At the HSEsol level, stannite Cu<sub>2</sub>S<sub>4</sub>SiZn in I-42m shows a calculated band gap E<sub>g</sub> of 2.57 eV. When Cu2S4SiZn (orthorhombic, wurtzite-derived, Pmn21) is measured, the band gap is 3.04 eV.
According to HSE06, rhombohedral N<sub>2</sub>TaTl in R-3m has a calculated band gap E<sub>g</sub> of 0.47 eV.
At the r2SCANh level, KNiCl3 in Imma shows a calculated band gap E<sub>g</sub> of 3.32 eV.
According to PBE, orthorhombic Rb<sub>2</sub>Se<sub>3</sub>Zr in Cmcm has a calculated band gap E<sub>g</sub> of 1.32 eV.
According to r2SCAN+rVV10, monoclinic ZnSeO<sub>3</sub>·H<sub>2</sub>O in Cc has a calculated band gap E<sub>g</sub> of 4.35 eV.
At the HSE06 level, rhombohedral AgPbTe<sub>2</sub>Tl in R-3m shows a calculated band gap E<sub>g</sub> of 1.01 eV.
At the HSE06 level, trigonal LiMgNaO<sub>2</sub> in P3m1 shows a calculated band gap E<sub>g</sub> of 4.64 eV.
According to PBE, cubic Li<sub>2</sub>NaSi in F-43m has a calculated band gap E<sub>g</sub> of 0.00 eV.